DFT results

TiCl4* → TiCl3* + Cl* on Si-terminated C54-TiSi2(111) with preadsorbed CH3 at 8.8 nm⁻², surface cell area 1.36 nm² by harmonic transition-state theory on optB88-vdW//rev-vdW-DF2 (remark: the same calculation in rev-vdW-DF2 missed its lab check on clean surfaces' barriers; the surface itself rearranges; an adsorbed state may be short-lived; may include a further rebuilding of the surface; may be too fast, as any rise to the separated fragments isn't counted) -> log10(kf/s⁻¹) at 200 °C -5.2, log10(kf/s⁻¹) at 300 °C -2.1, log10(kf/s⁻¹) at 400 °C 0.0
Si [Fd-3m, No. 227], ordered alloy formed by replacing 1 out of every 16 Si atoms with Te, cell formula Si15Te, SG R3m, charge 0 by r2SCAN (remark: a metastable form, as the cell has a lower one with no load) -> average lattice parameter a referred to the host unit cell 5.497 Å, mean interaxial angle α in the host-cell setting 89.32 deg, mean interaxial angle β of the host cell 89.32 deg, γ, host cell mean 89.32 deg
gaseous CuF(hfac), name: fluoro(hexafluoroacetylacetonato)copper by ωB97M-V without VV10//ωB97X-D3(BJ) -> permanent dipole moment 3.38 D
amorphous oxide with a metal composition of In:Ga:Zn = 2:1:3, H atom (neighbours In at 1.79 Å (which has 4 O), Zn at 1.84 Å (3 O); nearest O at 2.52 and 2.52 Å) at an O vacancy holding one H (charge -1; as H on metal; the missing O was bonded to 2 In and 2 Zn; nearest metals Zn at 1.7 Å, In at 1.8 Å, Zn at 2.0 Å, In at 2.4 Å and In at 3.5 Å) by HSE06 on r2SCAN geometries (remark: such values missed their lab check, which had only other elements; a learned potential made the glass; it may ionize in a larger cell; metals trap two of the electrons, and in HSE06 such forms are almost never as stable as charge +1) -> ²H C_Q 0.057 MHz, asymmetry ηQ of the quadrupole coupling tensor 0.46